Crystal; System; Theory; Remark; Result
hydroxylated m-HfO2(-111) (2.3 terminal OH/nm², 2.3 bridging OH/nm²); "reaction MoO2Cl2 → MoO2Cl* + Cl* at a full inhibitor layer of butanethiol (bound by BuSH + OH* → C4H9S* + H2O; 3.8 per nm²), lateral cell area: 1.31 nm²"; ωB97M-V//r2SCAN+rVV10; "not checked against measurements; the top may be a constrained point on the way into the layer; the top of the way in, as none of the reaction's own was located"; transition-state level, with the zero of energy at the separated reactants -0.44 eV
bare tungsten(110); "reaction HfCpCl3 → Hf(C5H5)Cl2* + Cl* (HfCpCl3 = trichloro(cyclopentadienyl)hafnium) at a full inhibitor layer of butanethiol (bound by BuSH → C4H9S* + ½ H2; 6.1 per nm²), less one molecule per cell,, lateral cell area: 1.48 nm²"; optB88-vdW//r2SCAN+rVV10; "not checked against measurements; from a constrained structure, not a true saddle; the inhibitors move aside, over an unknown barrier; the reference layer relaxed to a lower form; the top may be a constrained point on the way into the layer"; transition-state level, with the zero of energy at the separated reactants 1.15 eV
a-SiO2 (4.1 OH/nm²); "reaction O-H* + TiI4 → O-TiI3* + HI at a full inhibitor layer of (dimethylamino)trimethylsilane (bound by SiMe3(NMe2) + H* → SiC3H9* + C2H7N; 2.8 per nm²), less one molecule per cell,, lateral cell area: 1.45 nm²"; r2SCAN+rVV10; "not checked against measurements; one patch of a glass that a learned potential made; the slab has a lower form"; "transition-state level, with the zero of energy at the separated reactants 0.34 eV; activation barrier from the adsorbed state 0.90 eV; shift of the transition-state energy by the inhibitor, inhibited less uninhibited surface, each at its best site 0.69 eV; reaction energy from the separated reactants to the adsorbed products 0.03 eV; reaction energy between isolated reactants and isolated products 0.19 eV"
clean (100)-oriented TiN surface; "reaction Co(iPr-amd)2 → C16H33CoN4* + H* (by C-H scission, with the H going to the surface's N; Co(iPr-amd)2 = bis(N,N'-diisopropylacetamidinato)cobalt), lateral cell area: 1.78 nm²"; RPBE//r2SCAN+rVV10; r2SCAN+rVV10 missed its lab check on barriers; transition-state level, with the zero of energy at the separated reactants 2.65 eV
bare copper(111); "reaction RuO4 → RuO3* + O* at a full inhibitor layer of butyl(dimethylamino)dimethylsilane (bound by SiMe2(nBu)(NMe2) → SiC8H20N* + ½ H2; 1.3 per nm²), lateral cell area: 1.48 nm²"; rev-vdW-DF2//r2SCAN+rVV10; not checked against measurements; "transition-state level, with the zero of energy at the separated reactants -1.88 eV; activation barrier from the adsorbed state 1.13 eV; shift of the transition-state energy by the inhibitor, inhibited less uninhibited surface, each at its best site -0.08 eV; reaction energy from the separated reactants to the adsorbed products -1.90 eV"
bare ruthenium(0001); reaction Mn(EtCp)2 → Mn(EtCp)* + EtCp* (Mn(EtCp)2 = bis(ethylcyclopentadienyl)manganese), lateral cell area: 1.01 nm²; rev-vdW-DF2//r2SCAN+rVV10; "r2SCAN+rVV10 missed its lab check on barriers; from a constrained structure, not a true saddle; the gas's spin state is unsure"; transition-state level, with the zero of energy at the separated reactants -3.70 eV
bare molybdenum(110); "reaction [C4H12O3Si]* + Mo(CO)6 → [C4H12O3Si]Mo(CO)5* + CO at a full inhibitor layer of butyltrihydroxysilane (bound by Si(nBu)(OH)3 → SiC4H11O3* + ½ H2; 5.2 per nm²), lateral cell area: 1.54 nm²"; r2SCAN+rVV10; "not checked against measurements; from a constrained structure, not a true saddle; the reference layer relaxed to a lower form"; "transition-state level, with the zero of energy at the separated reactants 4.50 eV; activation barrier from the adsorbed state 4.90 eV"
wurtzite CoO(0001) with 5.7 bridging OH per nm² (a model of cobalt's native oxide); "reaction O-H* + Ru(tmm)(CO)3 → O-Ru(CO)3(tmm·H)* (Ru(tmm)(CO)3 = tricarbonyl(trimethylenemethane)ruthenium) at a full inhibitor layer of butylphosphonic acid (bound by BuPO3H2 → PC4H10O3* + H*; 2.8 per nm²), less one molecule per cell,, 1.40 nm² cell"; r2SCAN+rVV10; "not checked against measurements; the reference layer relaxed to a lower form"; "transition-state level, with the zero of energy at the separated reactants 0.63 eV; activation barrier from the adsorbed state 1.61 eV; shift of the transition-state energy by the inhibitor, inhibited less uninhibited surface, each at its best site 0.43 eV; reaction energy from the separated reactants to the adsorbed products -0.59 eV"